Crystal; System; Method; Remark; Shortest relaxed N–Sc distance from the added N [Å]; Distance from the added N to the nearest N (after relaxation) [Å]; Shortest relaxed N–Al distance from the added N [Å]
TiN/Al₀.₆₇Sc₀.₃₃N/TiN stack in short circuit ((0001)-oriented wurtzite film, Ti-terminated (111) electrodes); 8 cation planes thick, ordered alloy with zigzag chains of the rarer cation, rock-salt TiN strained to fit the film, abrupt single-domain model, polarized from bottom to top, with one added N atom in the layer of cation plane 2 from the bottom, one per 55 Å², neutral cell; r²SCAN+rVV10; "not checked against measurements; the electrode is strained by up to 5.6%"; 2.10; 1.48; 1.85